DFT results

Within BEEF-vdW on rev-vdW-DF2 geometries, an ordered monolayer of the silanetriol C4H12O3Si (O-H* + R-Si(OH)3 → O-Si(OH)2R* + H2O, R = butyl) on hydroxylated α-Al2O3(0001), with 15.3 bridging OH per nm² (5.11 molecules per nm², 1 per cell) (remark: this kind of calculation missed its lab check; such changes were mostly too negative; the silanes aren't cross-linked) is found to have a work function change upon coating (vacuum level shift, no band bending) of 0.98 eV.
An O atom (bonded to 1 In and 2 Ga; 2.82 Å from the defect) at an O vacancy holding one H (charge +1; as H on metal; the missing O was bonded to 3 In and 1 Zn; nearest metals In at 2.1 Å, In at 2.1 Å, In at 2.5 Å, Zn at 2.7 Å and Ga at 3.1 Å) in a-InGaZnO₄ (cooling rate 3 K/ps) was studied in r²SCAN (remark: not checked against measurements; a learned potential made the glass; without the cell's charged background, about 0.2 eV higher per unit of positive charge; with the core hole its sign may differ), where its initial-state O 1s core-level shift (CLS) from the mean O binding energy in the defect-free film equals -0.39 eV and its change in the atom's initial-state O 1s binding energy on introducing the defect equals 0.01 eV.